First-principles data

## ordered AlAs0.5Sb0.5(010) surface (Cm, No. 8), 7.9 Å thick
LDA results
density of states within about 0.2 eV of the Fermi energy: 0.370 states/eV per atom

## ZnCd3S4 (P-43m)
PET-OMat-S (machine-learned potential) results
θD from the mean sound velocity: 250.8 K

## beta-cristobalite SiO2(110) surface (I-42d, No. 122), 5.3 Å thick
PBE+D3(BJ) results
IP: 7.44 eV
measured: SiO2 (amorphous): ionisation energy 9.4 eV

## C, P substituting for C in a sheet, 12.5% P
HSE06 results
CBM depth below vacuum: 4.13 eV

## GeSi2N4 (Pm)
HSE06@PBE results
calculated widest gap in the density of states around EF: 5.255 eV
calculated occupied-unoccupied gap: 5.255 eV

## ordered AlSb0.5As0.25P0.25 (P-42m, No. 111)
PBE results
crystallographic density Dx: 3.656 g/cc
mean nearest-neighbour (NN) spacing: 2.509 Å
lattice constant a: 5.917 Å
c lattice constant: 5.934 Å
average distance d_avg from Sb to the 4 nearest atoms: 2.649 Å
average distance d_avg from As to the 4 nearest atoms: 2.522 Å

## zinc-blende ZnSe (F-43m)
PBE results
calculated direct band gap: 1.496 eV
measured: band gap 2.6 eV (300 K)

## KIn2Ga2 (I4/mmm), (100) surface, 6.9 Å film
PBEsol results
work function Φ: 3.62 eV

## SnAuIn3 (Cm, No. 8)
PBEsol results
shortest interatomic contact: 2.933 Å

## HgSc3NaSbAs3 (R3m, No. 160)
revTPSS results
remark: doubtful: it includes the strain energy of another functional's geometry
E_mix (ref. NaSc3HgSb4 and NaSc3HgAs4, both P-43m): 0.323 meV/atom

## MgSi2 (R-3m)
PBEsol results
lattice constant a: 3.716 Å
c lattice constant: 14.29 Å
crystallographic density Dx: 2.346 g/cc
mean nearest-neighbour (NN) spacing: 2.533 Å
average distance d_avg from Mg to the 8 nearest atoms: 2.858 Å

## InCuO2(11-20) surface (P3m1, No. 156), 6.9 Å thick
r²SCAN+SOC results
density of states within about 0.2 eV of the Fermi energy: 0.505 states/eV per atom

## GeSiN2O (Cm, No. 8)
PBE results
lattice constant a: 5.675 Å
lattice parameter b: 9.168 Å
c lattice constant: 5.034 Å

## ZnNa2S2 (Ibam, No. 72), neutral Vac(Zn) defect, 30-atom simulation cell, with respect to the elemental phases
SevenNet-l3i5 (machine-learned potential) results
ΔEf: 2.32 eV

## D022 VAl3 (I4/mmm), (100) surface, 7.5 Å film
PBE results
surface energy γ: 1.91 J m⁻²

## Cu2O (Pn-3m), (111) surface, 9.8 Å film
PBEsol results
surface energy γ: 0.90 J m⁻²

## WSeTe (P63mc, No. 186)
rVV10 results
lattice constant a: 3.473 Å
c lattice constant: 13.69 Å
crystallographic density Dx: 9.069 g/cc
mean nearest-neighbour (NN) spacing: 2.646 Å
average layer spacing d_avg: 6.846 Å

## Cd2ZnMg3Te6 (Cm, No. 8)
PBEsol results
static dielectric constant: 9.7

## Co (Fm-3m), (110) surface, 8.6 Å film
PBEsol results
surface energy γ: 2.90 J m⁻²
measured: Co (Fm-3m): mean surface energy 2.282 J/m² (high temperature, near melting point)

## MoW6(110) surface (C2/m, No. 12), 4.3 Å thick
PET-OMat-S (machine-learned potential) results
surface energy γ: 3.22 J m⁻²

## Ga2SeS (P-3m1), sheet, 2 layers
PBE+D3(BJ) results
CBM depth below vacuum: 3.75 eV

## HfSi, film with its surfaces parallel to the (100) planes, roughly 10 Å in thickness, outermost Hf sites occupied by Pt
PBE results
density of states within about 0.2 eV of the Fermi energy: 0.455 states/eV per atom

## Hf4C3N (Pm-3m, No. 221), neutral C(N) defect, 32-atom simulation cell, with respect to the elemental phases
MACE-MPA-0 (machine-learned potential) results
ΔEf: 2.13 eV

## Zn5MgSe6 (Pmm2, No. 25), neutral Vac(Zn) defect (site 1 of 3), supercell size: 24 atoms
r2SCAN results
average outward displacement of the defect's nearest neighbors: -0.038 Å
maximum host-atom displacement: 0.133 Å